Fe2CrCSn (P4/mmm, No. 123), ε = +3% along [001], all other strain components zero; DFT (r2SCAN); density of states within about 0.2 eV of the Fermi level: 0.679 states/eV per atom; spin polarisation near the Fermi level: -9.75 %; largest spin moment on one atom: 2.525 μB; energy relative to the unstrained cell: 7.799 meV/atom; uniaxial stress, positive in tension: 5.809 GPa
CaHfN2 (I-42d, No. 122); LAK; calculated band gap: 3.17 eV
CdGe2Br6 (C2/m, No. 12); DFT (LDA); mean electron mass: 0.44 electron masses
Rb2HgSe2 (I4/mmm, No. 139); DFT (r2SCAN) (remark: without LO-TO splitting); top optical phonon: 259 cm⁻¹
LaBiO2Te (I4mm, No. 107); DFT-PBEsol; mean electron mass: 0.17 electron masses
MgMnPd4Au2N2 (I4/mmm); hybrid DFT (HSE06) (remark: not the ground state); net moment: 0.40 μB per atom
BaPd3Ga2 (P6/mmm, No. 191); DFT-PBEsol; lattice constant a: 5.713 Å; lattice constant c: 3.966 Å; density: 8.828 g/cm³; mean distance to the nearest neighbour: 2.699 Å
Pt4Au (C2/m, No. 12); DFT (r2SCAN); volume: 15.7 Å³ per atom
Sc3Pd2Cu (P4/mmm, No. 123); vdW-DF3-opt1; energy of formation: -0.72 eV per atom
LiZnAsO4 (I-4, No. 82), at the lattice parameters of LiZnPO4; DFT (r2SCAN); calculated smallest direct gap: 4.279 eV
Ge2STe (Cm), +1.5% biaxial strain in the (100) plane; B3PW91; calculated smallest direct gap: 1.282 eV
BaAgBSe3 (C2/m, No. 12), at p = 6 GPa; r²SCAN+D3(BJ)-ATM; calculated smallest direct gap: 1.093 eV
K2TlInO4 (P2/m, No. 10); evGW0@r²SCAN; calculated smallest direct gap: 2.946 eV
HfNbSi2C4 (P3m1, No. 156), -2.25% (0001) biaxial strain, out-of-plane dimension fixed; mBEEF; calculated band gap: 0.00 eV
AgPtCu4 (F-43m); DFT (LDA); density of states within about 0.2 eV of the Fermi level: 0.392 states/eV per atom
Mg2Mn2SiGe (Imma); rev-vdW-DF2 (remark: not the ground state); net moment: 0.59 μB per atom